Simulation summary

According to HSE06 on r2SCAN geometries, a Ga atom (bonded to 4 O; 2.72 Å from the defect) at an O vacancy (charge 0; the missing O was bonded to 1 In, 1 Ga and 1 Zn; nearest metals In at 1.5 Å, Zn at 1.7 Å, Ga at 2.7 Å, Zn at 2.9 Å and Zn at 3.5 Å) in InGaZnO$_4$ in a low-density amorphous state at 4.75 g/cm³ (remark: such values missed their lab check; a learned potential made the glass; includes a lasting rearrangement of the glass) has a C_Q(⁷¹Ga) of 27.2 MHz.